Calculated properties

- CuMg₈Mn₇O₂₄ in P1̄, (001) surface plane, on: anion: r2SCAN+U E_ads(CH₃) on an anion -1.05 eV